compound  symmetry  system  functional  remark  result
MgY2Au  P4/mmm  (110) surface, 5.2 Å film  HISS+SOC  -  density of states within about 0.2 eV of the Fermi level 0.946 states/eV per atom
orthorhombic PdLa3Ge3(010)  Imm2  10.8 Å thick film  r2SCAN  -  density of states within about 0.2 eV of the Fermi level 0.893 states/eV per atom
Hf6PtSe2  P-62m  (10-10) surface, 6.4 Å film  SCAN+rVV10  -  density of states within about 0.2 eV of the Fermi level 0.974 states/eV per atom
trigonal CoLa2Ba  P-3m1  -  r²SCAN+rVV10  -  density of states within about 0.2 eV of the Fermi level 1.009 states/eV per atom; mean Fermi velocity 2.634 10⁵ m/s
monoclinic VNb5(010)  C2/m  6.8 Å thick film  HSE12s  doubtful  density of states within about 0.2 eV of the Fermi level 1.034 states/eV per atom
tetragonal Ca4Sb2N(100)  I4/mmm  11.8 Å thick film  TM  -  density of states within about 0.2 eV of the Fermi level 0.580 states/eV per atom
tetragonal Ru2WSi(110)  P4/mmm  4.0 Å thick film  MVS  -  density of states within about 0.2 eV of the Fermi level 1.019 states/eV per atom
hexagonal Ru3Sc3Ge2Si  P-62m  -  WC  -  density of states within about 0.2 eV of the Fermi level 0.304 states/eV per atom
tetragonal MoTi2Mg  P4/mmm  -  PBEsol  -  density of states within about 0.2 eV of the Fermi level 1.062 states/eV per atom; mean Fermi velocity 2.591 10⁵ m/s; shear modulus (Hill average) 35.96 GPa; Young's modulus (Hill average) 96.07 GPa; elastic constant C11 205.4 GPa; elastic constant C12 88.25 GPa
Au4PdCa5  -  (110)-oriented film, approx. thickness 8 Å, Cu instead of the outermost Au  HSEsol  -  density of states within about 0.2 eV of the Fermi level 0.456 states/eV per atom
rhombohedral Cr2Ti2CN3(11-20)  R-3m  5.9 Å thick film  TASK  -  density of states within about 0.2 eV of the Fermi level 0.329 states/eV per atom; spin polarisation near the Fermi level 21.17 %; largest spin moment on one atom 2.726 μB
tetragonal AgTi2(101)  I4/mmm  11.3 Å thick film  r2SCAN  -  density of states within about 0.2 eV of the Fermi level 0.921 states/eV per atom
Ni2PtCo3  -  (100)-oriented film, approximately 11 Å thick, indexed in the ordered unit cell, with Cu on the outermost Ni sites  HISS  doubtful: the cells may be in different spin or electronic states, so their differences needn't come from the stated change  density of states within about 0.2 eV of the Fermi level 0.214 states/eV per atom; spin polarisation near the Fermi level 0.68 %; largest spin moment on one atom 2.365 μB
orthorhombic Co5TaTi6(001)  Immm  18.9 Å thick film  r2SCAN  doubtful  density of states within about 0.2 eV of the Fermi level 0.709 states/eV per atom; spin polarisation near the Fermi level 10.49 %; largest spin moment on one atom 1.390 μB
tetragonal ZnCoIr2(100)  I-4m2  3.7 Å thick film  PBEsol  -  density of states within about 0.2 eV of the Fermi level 0.950 states/eV per atom; spin polarisation near the Fermi level 22.10 %; largest spin moment on one atom 1.033 μB
monoclinic RbO2F2  C2/m  -  PBEsol  -  density of states within about 0.2 eV of the Fermi level 0.858 states/eV per atom